{"formula": "TiNbCo4Al2", "sg": "Pmm2", "case": "+2% uniaxial strain along [001]", "xc": "r2SCAN meta-GGA", "N(E) within ~0.2 eV of EF [states/eV per atom]": 0.871}
{"formula": "hafnium tungsten vanadium nitride (HfW2VN2)", "sg": "P4mm, tetragonal", "xc": "DFT-LDA", "N(E) within ~0.2 eV of EF [states/eV per atom]": 0.426}
{"formula": "GeVCSn", "sg": "P3m1", "xc": "AM05", "remark": "not the ground state", "N(E) within ~0.2 eV of EF [states/eV per atom]": 0.639, "mean Fermi velocity ⟨vF⟩ [10⁵ m/s]": 2.841, "spin polarization near EF [%]": -12.98, "maximum local spin moment [μB]": 1.073}
{"formula": "Ca2LaCP", "sg": "P4mm, tetragonal", "xc": "WC", "N(E) within ~0.2 eV of EF [states/eV per atom]": 0.126}
{"formula": "yttrium rhenium iron silicide (YReFe2Si2)", "sg": "Cmmm, orthorhombic", "case": "at the lattice parameters of YReRu2Si2", "xc": "DFT-LDA", "N(E) within ~0.2 eV of EF [states/eV per atom]": 1.170, "spin polarization near EF [%]": -21.72, "maximum local spin moment [μB]": 1.312}
{"formula": "MoReS3Se", "sg": "P3m1, trigonal", "case": "under biaxial strain of +1.5% in the (0001) plane", "xc": "DFT-LDA", "N(E) within ~0.2 eV of EF [states/eV per atom]": 0.479}
{"formula": "bismuth telluride (BiTe)", "sg": "R-3m, rhombohedral", "xc": "PBE+D3(BJ)", "N(E) within ~0.2 eV of EF [states/eV per atom]": 0.634, "total-energy difference E − E_P-3m1 [meV atom⁻¹]": 102.0}
{"formula": "Ir2Pd2Si3Ge", "sg": "Pm, monoclinic", "xc": "WC", "N(E) within ~0.2 eV of EF [states/eV per atom]": 0.189}
{"formula": "Ir5PdGe2Si", "sg": "Amm2, orthorhombic", "case": "under 3 GPa pressure", "xc": "DFT (PBEsol)", "N(E) within ~0.2 eV of EF [states/eV per atom]": 0.947}
{"formula": "MoWP2I2", "sg": "P-6m2, hexagonal", "case": "under 2 GPa pressure", "xc": "DFT-LDA", "N(E) within ~0.2 eV of EF [states/eV per atom]": 0.630}
{"formula": "NiAs-type PtSn", "sg": "P6_3/mmc, hexagonal", "case": "uniaxial strain ∥ [11-20]: -3%", "xc": "r2SCAN meta-GGA", "N(E) within ~0.2 eV of EF [states/eV per atom]": 0.348, "mean Fermi velocity ⟨vF⟩ [10⁵ m/s]": 10.23, "strain-induced change in total energy [meV atom⁻¹]": 4.935, "tension-positive uniaxial stress [GPa]": -2.565}
{"formula": "Pd-Ag-Sn compound Pd3Ag3Sn2", "sg": "P4mm, tetragonal", "case": "under 10 GPa pressure", "xc": "r2SCAN+D3(BJ)", "N(E) within ~0.2 eV of EF [states/eV per atom]": 0.316}
{"formula": "CdMnTe2", "sg": "P-3m1", "xc": "DFT-LDA", "remark": "doubtful", "N(E) within ~0.2 eV of EF [states/eV per atom]": 0.679}
{"formula": "CaBi2", "sg": "Cmcm", "xc": "DFT (PBE)", "N(E) within ~0.2 eV of EF [states/eV per atom]": 0.396}
{"formula": "HfNb2MoSi4", "sg": "Pmmm", "case": "at 10 GPa", "xc": "r2SCAN meta-GGA", "N(E) within ~0.2 eV of EF [states/eV per atom]": 0.483}
{"formula": "copper oxide (CuO)", "sg": "P4_2/mmc, tetragonal", "xc": "DFT (PBEsol)", "N(E) within ~0.2 eV of EF [states/eV per atom]": 0.545, "mean Fermi velocity ⟨vF⟩ [10⁵ m/s]": 3.061}
{"formula": "ScB3N4", "sg": "Pmm2, orthorhombic", "xc": "DFT-LDA", "N(E) within ~0.2 eV of EF [states/eV per atom]": 0.180}
{"formula": "Na-Ag compound Na3Ag2", "sg": "P4/mmm, tetragonal", "xc": "DFT (PBEsol)", "N(E) within ~0.2 eV of EF [states/eV per atom]": 0.285}
{"formula": "AgGaSeTe", "sg": "P3m1", "case": "on the lattice of AuGaSeTe", "xc": "r2SCAN meta-GGA", "remark": "doubtful", "N(E) within ~0.2 eV of EF [states/eV per atom]": 0.053}
{"formula": "aluminum antimonide (AlSb)", "sg": "P-6m2, hexagonal", "case": "at the lattice parameters of InSb", "xc": "DFT (PBE)", "N(E) within ~0.2 eV of EF [states/eV per atom]": 0.560}
{"formula": "Sb2GaAs3", "sg": "P3m1, trigonal", "case": "at the lattice parameters of In2GaAs3", "xc": "r2SCAN meta-GGA", "N(E) within ~0.2 eV of EF [states/eV per atom]": 0.373}
{"formula": "titanium molybdenum nitride (TiMoN)", "sg": "Cmmm, orthorhombic", "xc": "r2SCAN meta-GGA", "N(E) within ~0.2 eV of EF [states/eV per atom]": 0.739}
{"formula": "Fe-Co compound Fe2Co", "sg": "R32, rhombohedral", "case": "under biaxial strain of -2.25% in the (0001) plane", "xc": "DFT (PBE)", "N(E) within ~0.2 eV of EF [states/eV per atom]": 1.352}
{"formula": "Au-Cu-In compound AuCuIn", "sg": "F-43m, cubic", "xc": "RPBE", "N(E) within ~0.2 eV of EF [states/eV per atom]": 0.424}
{"formula": "hafnium germanide (Hf3Ge2)", "sg": "P4/mbm, tetragonal", "case": "under biaxial strain of -2% in the (110) plane", "xc": "DFT (PBE)", "N(E) within ~0.2 eV of EF [states/eV per atom]": 0.678}
{"formula": "B20 NiSi", "sg": "P2_13, cubic", "xc": "r2SCAN meta-GGA", "N(E) within ~0.2 eV of EF [states/eV per atom]": 0.313}
{"formula": "hafnium tantalum nitride (HfTaN2)", "sg": "P-6m2, hexagonal", "case": "under 4 GPa pressure", "xc": "PW91", "N(E) within ~0.2 eV of EF [states/eV per atom]": 0.317, "mean Fermi velocity ⟨vF⟩ [10⁵ m/s]": 4.976}
{"formula": "CrMoCSi", "sg": "R3m, rhombohedral", "xc": "LAK", "N(E) within ~0.2 eV of EF [states/eV per atom]": 0.769, "mean Fermi velocity ⟨vF⟩ [10⁵ m/s]": 3.182}
{"formula": "MoReS2Se2", "sg": "P-6m2, hexagonal", "xc": "DFT (PBEsol)", "N(E) within ~0.2 eV of EF [states/eV per atom]": 0.376}
{"formula": "tungsten chromium aluminum nitride (W2CrAlN2)", "sg": "P4mm, tetragonal", "case": "under biaxial strain of -1.5% in the (001) plane", "xc": "DFT (PBE)", "N(E) within ~0.2 eV of EF [states/eV per atom]": 0.616, "strain-induced change in total energy [meV atom⁻¹]": 7.339, "average in-plane normal stress (+ tensile, − compressive) [GPa]": -6.635}
{"formula": "Pt4GeSi3", "sg": "Pm", "case": "+2.4% uniaxial strain along [100]", "xc": "DFT (PBEsol)", "N(E) within ~0.2 eV of EF [states/eV per atom]": 0.249, "strain-induced change in total energy [meV atom⁻¹]": 4.520, "tension-positive uniaxial stress [GPa]": 3.776}
{"formula": "Fe-Rh-Co compound Fe4RhCo3", "sg": "P4/mmm, tetragonal", "case": "under biaxial strain of -3.6% in the (001) plane", "xc": "optB88-vdW", "N(E) within ~0.2 eV of EF [states/eV per atom]": 0.907, "spin polarization near EF [%]": -61.05, "maximum local spin moment [μB]": 2.790}